## cubic Si (Fd-3m), interstitial Ru in the core of the full 60° dislocation, Burgers vector 1/2⟨110⟩, line along ⟨110⟩, glide plane (111), core structure: glide set, with a 5/7 ring and its core atoms paired along the line, one defect per 15.4 Å of line
r²SCAN results
remark: not checked against measurements
transition level above the bulk valence band (0/-1, in the bulk): 0.77 eV